r2SCAN on HSE06 geometries gives a substitutional indium dopant next to a substitutional indium dopant (In_Si–In_Si) in diamond cubic silicon (charge -1, spin 1/2, about D3d symmetry, nucleus: Si with 4 Si at 2.34 to 2.36 Å, 5.83 Å from the atom with the most spin, mean of 6 alike) a net spin within the atom's Voronoi cell of 0.015 electrons.